DFT results

With HISS, we obtain for HfSe2 (P42/nmc) an electron effective mass of 0.41 m_e.
Calculations on Li2YAsO4 (P2/m) with r2SCAN yield a volume of 11 Å³/atom.
Calculations on Zr2TiCu3 (#123) with HSEsol yield a calculated band gap of 0.0 eV.
With HSE06, we obtain for Ba2Au2HfS5 (#12) a formation energy of -1.4 eV/atom.
With r2SCAN, we obtain for La2Y3ScSe9 (P3m1) a formation energy of -2.0 eV/atom.
Calculations on CrBiS2 (C2/m) with HSE06 yield a volume of 22 Å³/atom.
Calculations on In3VO7 (R3m) (+2% biaxial strain in the (0001) plane) with TM yield a calculated band gap of 2.6 eV.
With HSE12+SOC, we obtain for C3H3FN2O3 (#11) a calculated band gap of 5.1 eV.
Calculations on Ca2La2CuAgO8 (#38) with PBEsol yield a volume of 13 Å³/atom.
With vdW-DF3-opt1, we obtain for RuPd2NiSi4 (#6) a density of states within about 0.2 eV of the Fermi level of 0.244 states/eV per atom.
With PBEsol, we obtain for RuFe2Al3 (#123) a formation energy of -0.4 eV/atom.
Calculations on GaSb2Se (#12) (C2/m starting geometry) with r2SCANh yield a calculated smallest direct gap of 1.051 eV.